Computed values

According to r2SCAN+rVV10, Na2In2Te3S [C2] has a me* (3° from [10−1]) of 0.22 m_e and an electron effective mass perpendicular to that direction of 0.27 m_e. At the r2SCAN level, silver lead titanium fluoride (Ag2PbTiF8) [P2/m] shows a volume of 15.0 A^3/atom. According to r2SCAN+U, vanadium oxide (V5O12) [C2] has a magnetization M of 0.00 μ_B/atom. According to r2SCAN, intermetallic TiVIrAl [F-43m] has a site-projected magnetic moment of Ti of 0.18 μB, a site-projected magnetic moment of V of 2.28 μB and a site-projected magnetic moment of Ir of 0.07 μB.